Simulation summary

clean W(110) vs. a-Si3N4 bearing 4.3 NH2/nm² and 4.3 NH/nm², initial uptake of tricarbonyl(cycloheptatriene)molybdenum after the inhibitor acetic acid (100 Pa; a layer with a one-molecule gap in each cell wherever it stays), precursor partial pressure 10 Pa by transition-state theory on rev-vdW-DF2//r²SCAN+rVV10 (no better than guessing on published processes) (remark: this method missed its lab check on sticking probabilities; first steps on ideal surfaces, not a film's selectivity; one patch of a glass that a learned potential made; the slab has a lower form; this approach missed its lab check on selectivity; uptake on Si3N4 is rough; uptake on W(110) is rough) => log10 of the uptake selectivity for W(110) over Si3N4 (ratio of rates) at 150 °C -9.3, log10 of the uptake selectivity for W(110) over Si3N4 (ratio of rates) at 250 °C -8.1, log10 of the uptake selectivity for W(110) over Si3N4 (ratio of rates) at 350 °C -7.2